We ran TASK on r²SCAN+rVV10 geometries on a short-circuited bottom SrRuO₃(001) (SrO-terminated) / tetragonal P4mm PbTiO₃(001) / top Pd(001) capacitor (17 cation planes thick, ending in TiO2, cubic perovskite SrRuO3 and fcc Pd strained to fit the film, abrupt single-domain model, at the bottom electrode) (remark: the same calculation in r2SCAN+rVV10 missed its lab check; sensitive to spin; a band edge is near the Fermi level in r2SCAN+rVV10, so carriers may spill into the film; carriers spilled into the film in r2SCAN+rVV10, so barriers and fields reflect a pinned band edge, not the interface; includes any change in the interface's bonding) and found that its electron barrier change ΔΦ_n upon polarization switching (away from the electrode minus toward it) is 2.05 eV. We ran r²SCAN+rVV10 on an isolated slab with 6 metal-atom layers built from bulk P21/c Hf₀.₅Zr₀.₅O₂ in the (1̄11) orientation (Hf and Zr in alternate planes, with 2 H2O taken up on each face, doped with 1 Ti for Hf per 44 Å² cell, dopants in the second cation layer at the face with the higher vacuum level before doping) (remark: not checked against measurements) and found that its energy of solution of rutile TiO₂ with formation of monoclinic HfO₂ is 0.330 eV per Ti. When the etch reaction AgCl(s) + PMe3(g) → AgCl(PMe3)(g) of bulk AgCl crystal in Fm-3m is calculated with r²SCAN+rVV10, the net reaction energy per atom removed is 0.38 eV. When a recoiling C atom in SiC (silicon carbide) in #216 (184-atom simulation box at 0 K, 4 bonded Si neighbours, knock-on along [-0.2 -1 -0.57] at 29° to the direction towards one of them, Si atom 1.6 Å forward along the recoil axis and 0.9 Å off it) is calculated with r²SCAN molecular dynamics, the largest single-atom E_kin excluding the struck atom, following a recoil of 11.9 eV is 2.9 eV, the largest single-atom E_kin excluding the struck atom, following a recoil of 17.2 eV is 4.1 eV, the largest single-atom E_kin excluding the struck atom, following a recoil of 20.6 eV is 4.8 eV, the largest single-atom E_kin excluding the struck atom, following a recoil of 24.8 eV is 5.6 eV, the largest single-atom E_kin excluding the struck atom, following a recoil of 29.7 eV is 6.4 eV and the largest single-atom E_kin excluding the struck atom, following a recoil of 32.6 eV is 6.8 eV. We ran ωB97X-D3(BJ) on the transition state of the gas-phase protolysis Mo((CH3)3CN)2(N(CH3)2)2 + H2O2 → Mo((CH3)3CN)2(N(CH3)2)(OOH) + HN(CH3)2 (singlet-state reaction) and found that its length of the breaking Mo–N bond is 2.13 angstrom, its Mayer bond order of the breaking Mo–N bond is 0.67, its length of the breaking H–O bond is 1.16 angstrom, its Mayer bond order of the breaking H–O bond is 0.58, its r_Mo–O (forming bond) is 2.35 angstrom and its Mayer bond order of the forming Mo-O bond is 0.54. We ran HSE06 hybrid DFT on Ga-site Li complexed with Ga-site Zr in monoclinic gallium(III) oxide (charge 0, spin 1/2, on the Ga site with 4 O at a mean 1.84 Å and the Ga site with 6 O at a mean 2.00 Å, about C1 symmetry, nucleus: Ga with 4 O at 1.83 to 1.86 Å, 3.29 Å from the atom with the most spin) (remark: the isotropic part lacks core polarization) and found that its isotropic hyperfine parameter a(⁶⁹Ga) is -17.0 MHz and its axial hyperfine coupling constant b of ⁶⁹Ga (with A∥ = a + 2b) is 0.48 MHz. We ran HISS on Ge on Y's site in cubic Y2O3 in Ia-3 (on the Y site with 6 O neighbours at a mean 2.28 Å, net spin 1 μB at charge -2 and 0 μB at charge -3) and found that its mass-weighted displacement ΔQ between charge states -2 and -3 is 2.13 amu^½ Å and its ΔR_max between charge states -2 and -3 is 0.12 angstrom. When Ge on Si's site next to Si on N's site in beta-Si3N4 in P63/m (charge +2, Cs symmetry, local vibrational mode: the 2nd highest of 3, mostly of atoms other than the defect's Si, in a phonon gap) is calculated with HSE06 at r²SCAN's lattice (remark: its lab check passed, but had no case like this), the harmonic frequency ω is 811 cm-1. When an O atom (of a hydroxyl; neighbours Ga at 1.90 Å (which has 4 O), Zn at 2.00 Å (5 O); H at 1.000 Å; 1.0 Å from the defect) at interstitial H (charge +1; as a hydroxyl; nearest metals Ga at 2.2 Å, Ga at 2.4 Å, Zn at 2.5 Å, In at 3.0 Å and In at 3.0 Å) in amorphous In-Ga-Zn oxide (In:Ga:Zn = 3:2:1) is calculated with r²SCAN with a full core hole (remark: such values missed their lab check; a learned potential made the glass), the defect-induced shift of the same atom's O K-edge onset is 1.83 eV and the E_centroid(with defect) − E_centroid(without defect) for the same atom's O K-edge absorption is 1.07 eV. When Al-site Ga complexed with a N monovacancy in AlN (aluminum nitride) (charge +2, spin 1/2, about Cs symmetry, nucleus: N with 3 Al at 1.88 to 1.91 Å and 1 Ga at 1.90 Å, 1.9 Å from the atom with the most spin) is calculated with HSE06 hybrid DFT, the smallest-magnitude principal value of the ¹⁴N hyperfine tensor is 3.06 MHz, the intermediate-magnitude principal value of the ¹⁴N hyperfine tensor is 3.10 MHz, the largest-magnitude principal component of the nitrogen-14 hyperfine interaction is 10.6 MHz and the core polarisation term of the ¹⁴N isotropic HFCC is -2.34 MHz. When H diffusion toward the bulk at the (0001) face of Co in its ferromagnetic state (5 H per cell (10.5 nm⁻²), the most weakly bound one diffusing from its most stable site in the first 2.15 Å to the most stable site 2.15–4.3 Å below the surface while the others stay on the surface, no tunneling) is calculated with rev-vdW-DF2 + harmonic transition-state theory (remark: not checked against measurements), the log₁₀ rate constant (s⁻¹) at 200 °C is 6.7, the log₁₀ rate constant (s⁻¹) at 300 °C is 7.8 and the log₁₀ rate constant (s⁻¹) at 400 °C is 8.6. When the reaction Zr(MeCp)(CH3)* → Zr(MeCp)* + CH3* on Si-terminated ZrSi2(021) (axes c < a < b) is calculated with harmonic transition-state theory on RPBE//rev-vdW-DF2, the 200 °C forward rate constant, log10(k/s⁻¹) is 11.9, the 300 °C forward rate constant, log10(k/s⁻¹) is 12.1, the 400 °C forward rate constant, log10(k/s⁻¹) is 12.3 and the log10(k_rev/s⁻¹) at 300 °C, per site at unit coverages is 1.0. When one N2 molecule in borosilicate glass with four B to 15 Si (modelled as Si30B8O72) (at one cell's bottleneck, in a ring of 6 Si, 2 B and 8 O atoms, centred 1.99 Å from the nearest atom of the undisturbed glass, closest contact N to O 2.64 Å) is calculated with r²SCAN+rVV10 (remark: the glass is a bond-switching model), the hopping distance for the barrier crossing is 5.7 angstrom, the maximum host-atom displacement between the endpoints of the migration step is 0.2 angstrom, the E_m of that single hop from its higher-energy site (coarser settings) is 0.75 eV and the barrier height of that single hop above the lower of its two minima, at coarser numerical settings is 0.96 eV. We ran DD-r²SCAN on Al-site Bi in rhombohedral LAO in #167 (spin magnetic moments of 1 and 0 μB in charge states +1 and 0, respectively) (remark: one charge is never the lowest (negative U)) and found that its charge-state transition level (+/0) referenced to the VBM is 3.37 eV and its donor ionization energy (+/0) is 2.87 eV. We ran r²SCAN on r²SCAN+rVV10 geometries on a C atom (bonded to H, C and 2 Co) of intact adsorbed dicobalt hexacarbonyl tert-butylacetylene on clean, distorted cubic TaN(100) surface (at a coverage of 0.65/nm²) (remark: the thin slab distorts; the surface is metastable, as it has a lower form; a lower magnetic state wasn't used; partly dissociated, with a bond stretched by over 18%) and found that its Bader charge on C in the ground state is -0.30 e, its Bader atomic charge q(C) in the core-hole final state, hole charge counted is -1.25 e and its core-hole-induced increase in the adsorbate's Bader electron count (overestimates CT) is 0.81. When In on Hf's site next to N on O's site in monoclinic HfO2 in P21/c (charge +1, spin 1/2, on the O site with 3 Hf at a mean 2.08 Å, about C1 symmetry, nucleus: Hf with 6 O at 2.05 to 2.24 Å and 1 N at 2.25 Å, 2.25 Å from the atom with the most spin) is calculated with DD-PBE0 on HSE06 geometries, the spin-up minus spin-down electron count in the atom's Voronoi cell is -0.005 electrons. We ran PBEsol on HSE06 geometries on an O vacancy (charge +1; spin moment 1 μB; 2.7 Å into the amorphous HfO2 from the SiO2/HfO2 interface nearest the channel's upper face; nearest its centre are Hf at 2.1 Å, Hf at 2.2 Å and O at 2.2 Å) in a stack of HfO2/SiO2 on Si(001) (remark: atoms' shifts narrowly missed their lab check; one small model of the interface) and found that its initial-state O 1s binding energy shift due to the defect, for a single atom 2.7 Å from the defect centre is 0.33 eV, its initial-state O 1s binding energy shift due to the defect, for a single atom 2.9 Å from the defect centre is 0.35 eV, its initial-state O 1s binding energy shift due to the defect, for a single atom 3.0 Å from the defect centre is 0.18 eV, its initial-state O 1s binding energy shift due to the defect, for a single atom 3.1 Å from the defect centre is 0.23 eV, its initial-state O 1s binding energy shift due to the defect, for a single atom 3.2 Å from the defect centre is 0.21 eV and its initial-state Si 2p binding energy shift due to the defect, for a single atom 3.3 Å from the defect centre is 0.45 eV. We ran r²SCAN+rVV10 on a Ta atom (bonded to 5 Cl, and to F of the surface) of intact adsorbed TaCl5 on Si(100)-(2×1):F with F–Si–Si–F dimers (at a coverage of 0.85/nm²) and found that its d_min(Ta–Cl) is 2.23 angstrom, its d_max(Ta–Cl) is 2.37 angstrom, its Ta–F bond length to the surface is 2.29 angstrom and its vertical position with respect to the top non-H surface atom prior to adsorption is 1.6 angstrom. We ran HSE06-D3(BJ)//r²SCAN+rVV10 with a ωB97M-V cluster correction on the etch step (*O)Si(OH)3 + H2O(g) + H2O(g) → *OH + H2O(g) + Si(OH)4(g) (H2O breaking the last Si-O back bond, with a second H2O as the proton's relay; once the site has reacted with 2 H2O) on a-SiO₂ (4.1 OH/nm²) (Si site with initial Si-O bond lengths of 1.62, 1.63, 1.63 and 1.63 Å, cleavage of the 1.63 Å bond, 1.45 nm² surface cell) (remark: not checked against measurements; one patch of a glass that a learned potential made; one site of one small amorphous model; the surface is metastable, as it has a lower form) and found that its co-adsorption energy of the two reactant molecules (negative if bound) is -1.32 eV, its reaction energy from separated reactants to separated products is 0.80 eV, its energy of the adsorbed products relative to the separated reactants is -0.86 eV and its combined desorption energy of the two volatile products is 1.66 eV. We ran RPBE on 3-atom niobium cluster on the (110) surface of molybdenum (lowest-energy geometry found, no chemical reaction with the support) (remark: the same calculation in r2SCAN+rVV10 missed its lab check) and found that its binding energy per atom relative to isolated adatoms (positive = bound) is 0.39 eV, its detachment energy of one atom to an isolated adatom is 0.64 eV, its formation energy per metal atom (reference: bulk metal) is 0.30 eV and its per-atom atomisation energy of the adsorbed cluster into gas-phase atoms, leaving the clean slab is 6.08 eV. When Al-site Mn in Al₇BN₈ in #8 (alloy with ordered site occupancy, 4b crystallographic site with 4 adjacent nitrogen atoms, 1.90 Å away on average) is calculated with DD-RSH-CAM (remark: a charge may not be stable; this method missed its lab check), the q_max (stable charge states) is 3 e. We ran optB86b-vdW on r²SCAN geometries on Sc-site Bi in ScAl in #221 (chemical-potential range limited by precipitation of the pure elements or by vacancies forming spontaneously, without other compounds as competing phases) (remark: not checked against measurements; may not be converged with the cell's size) and found that its heat of solution of bulk bismuth at the Sc-rich limit is 2.23 eV and its heat of solution of bulk bismuth at the Al-rich limit is 1.28 eV. We ran harmonic transition-state theory on RPBE//rev-vdW-DF2 on the loss of one Cl atom from adsorbed RuCl₂(CO)₃ to the Ru(0001) surface, leaving RuCl(CO)₃* and Cl*, at a NH precoverage of 7.9 per nm² (slab cell with a surface area of 1.02 nm²) (remark: the barrier may be too high, as the path starts above the reactants' lowest state; the layer rearranges into a higher form than its reference, and a lower one may exist; may be too fast, as any rise to the separated fragments isn't counted) and found that its log₁₀ of the reaction probability per gas-surface collision at 300 °C, without blocking by the layer is -6.9. We ran RPBE on dangling bond on a silicon atom with two Si and one O nearest neighbors, in the vicinity of the HfO₂/Si(001) interface (0.4 Å into the Si from interface 1, the upper (001) face of Si against HfO2, total charge 0, reaction: Si-H + NH3 → Si-NH2 + H2) (remark: one path at one site in one model; not checked against measurements) and found that its initial-state energy E_IS referenced to the isolated neutral passivated dangling bond and NH₃(g) is 1.03 eV and its energy of the transition state with respect to a lone neutral passivated site and a free NH₃ molecule is 2.33 eV. When an intermediate of the gas-phase ligand exchange PtF6 + SiH3N(CH3)2 → Pt(N(CH3)2)F5 + SiH3F (triplet, whose only reacting bonds are the old Pt-F and the new Si-F) is calculated with r²SCAN-D4//ωB97X-D3(BJ) (remark: not checked against measurements; strong spin-orbit coupling is left out), the enthalpy relative to the separated reactants at 298 K is -197.4 kJ/mol. We ran DFT-LDA on Y/W co-doped orthorhombic Pbcn HfO₂ with 6.25% Y and 3.12% W on the cation sites (stress-free, Hf₂₉Y₂WO₆₄ SQS supercell, one configuration) (remark: not checked against measurements) and found that its energy relative to the polar orthorhombic Pca2_1 phase is 119.1 meV per formula unit. When Zn-site Ti in ordered Mg₀.₁₂₅Zn₀.₈₇₅Se in #216 (alloy with ordered site occupancy, 4b crystallographic site with 4 adjacent selenium atoms, 2.47 Å away on average) is calculated with HSE06 hybrid DFT (remark: this method missed its lab check on levels), the emission bandwidth at room temperature for hole capture by a center of charge 0 is 0.31 eV. When the band of the antisymmetric N-C stretch of CH3 bonded to N (mixed with the rock of CH3 bonded to N; the lower in wavenumber of 2 such; one mode per cell) at the reacting site after the step SiMe3* → SiMe2* + Me* (earlier: SiMe3(NMe2) dissociates at its bond to NMe2) on uncovered (111) face of aluminum (1.1 nm² per periodic cell) is calculated with r²SCAN+rVV10 (remark: the product may have lower forms), the avg. bond length (stretching bonds) is 1.478 angstrom, the Cartesian interatomic force constant along the bond is 17.0 eV/Å² and the relative weight of the specified vibration in the band is 56 %. When an In atom (neighbours O at 2.11, 2.15, 2.15 and 2.27 Å; H at 1.83 Å; nearest metal Zn at 3.12 Å; 1.83 Å from the defect) at an O vacancy holding one H (charge +1; as H on metal; the missing O was bonded to 3 In; nearest metals In at 2.0 Å, In at 2.3 Å, In at 2.3 Å, Zn at 3.0 Å and In at 3.4 Å) in a-In-Zn-O (cation ratio In:Zn = 5:1) is calculated with LAK on r²SCAN geometries (remark: such values missed their lab check, which had only other elements; a learned potential made the glass), the ¹¹⁵In quadrupole coupling C_Q (eQV_zz/h) is -175 MHz and the asymmetry parameter of the nuclear quadrupole interaction is 0.69. We ran RPBE//r²SCAN+rVV10 on the ligand transfer F* + SOCl2 → Cl* + SOFCl, which hands Cl to a top In atom (originally bonded to 6 F) on InF₃ (011̄2) (1.17 nm² slab cell) (remark: r2SCAN+rVV10 missed its lab check on barriers; the barrier may be largely the molecule's release from another site) and found that its E(TS) − E(adsorbed state) is 0.40 eV, its E_TS − E_separated reactants is 0.64 eV, its transition-state energy relative to the adsorbed products is 0.34 eV and its effective activation energy E_a,eff (largest uphill climb from any state to a later one, desorption included) is 0.64 eV. We ran binary-encounter-Bethe (BEB) theory on G0W0 levels//ωB97X-D3(BJ) on gaseous SnMeI3 (name: triiodo(methyl)tin) (remark: not checked against measurements) and found that its ionization rate constant K_iz for Maxwellian electrons at T_e = 2 eV is 1.2e-15 m³/s, its ionization rate constant K_iz for Maxwellian electrons at T_e = 3 eV is 8.8e-15 m³/s, its ionization rate constant K_iz for Maxwellian electrons at T_e = 5 eV is 4.9e-14 m³/s and its ionization rate constant K_iz for Maxwellian electrons at T_e = 10 eV is 2.1e-13 m³/s. We ran RPBE on r²SCAN geometries on one impact of a neutral 5 eV F atom on unsupported ML h-BN (incident along the normal, aimed at a point 0.1 Å from the highest B atom, on a line that passes 0.10 Å from B at the top and 1.38 Å from N at the top, slab at 0 K, at the moment of the greatest force on the projectile) (remark: not checked against measurements; one trajectory, not a mean) and found that its potential energy with respect to the substrate at rest and the projectile at infinite separation is 3.68 eV.